DFT results

a-InGaZnO4 (low density, 4.75 g/cc), O vacancy (charge +1; the missing O was bonded to 2 In and 1 Ga; nearest metals Ga at 1.9 Å, In at 2.0 Å, In at 2.5 Å, Ga at 3.3 Å and In at 3.7 Å) / HSE06 (remark: not checked against measurements; a learned potential made the glass) / energy relative to the mean of the two neighbouring charge states (positive if this form is never stable) 0.30 eV